Computed values

Q: What does DFT-r2SCAN give for Co3GeS2Sn (R-3m)?
A: The bulk modulus is 116 GPa.